hybrid DFT (HSE06) run on Y6Ge2SbSe3 (space group P-1), I-on-Se substitution (ISe) (site 2 of 2), 1 in 12 finished: density of states within about 0.4 eV of the Fermi level = 0.204 states/eV per atom
DFT (r2SCAN) run on LaAuN (space group P4/nmm), neutral Au vacancy (VAu), 24-atom cell finished: density of states within about 0.4 eV of the Fermi level = 0.206 states/eV per atom